Computed values

Calculations on Al3Li (space group Cmmm, orthorhombic) with r2SCAN yield a ρ(300 K) of 5.3 μΩ-cm.

Calculations on NbTaSi3C5 (space group P3m1, trigonal) (at 1.5 GPa) with HISS+SOC yield a mean atomic volume of 11.6 Å³ per atom.